Simulation summary

According to r2SCAN on r2SCAN+rVV10 geometries, a C atom (in a molecule with no bond to the surface; bonded to 3 H and Si; one of 2 alike) of intact adsorbed SiMe2(NMe2)2 on OH-terminated α-cristobalite SiO2(101) bearing 4.9 single Si–OH groups per square nanometer (surface coverage 0.61 nm⁻²) has a Bader charge of C (ground state) of -0.70 e, a Bader charge of C (with the core hole, counting its charge) of -1.39 e and an adsorbate's gain of Bader electrons with the core hole (which overstates the charge transfer) of 0.04.